Calculated properties

r²SCAN+rVV10 gives niobium chloride (Nb3Cl8) (P-3m1) a calculated layer band gap of 0.54 eV and a calculated layer least direct gap within one spin of 0.96 eV.
r²SCAN+rVV10 with HSE06 band edges predicts that Ca on the Ac site in calcium actinium silver telluride (CaAcAgTe3) (P2_1/m) has a transition level above valence band (0/-1) of 0.04 eV and a transition level below conduction band (0/-1) of 1.44 eV.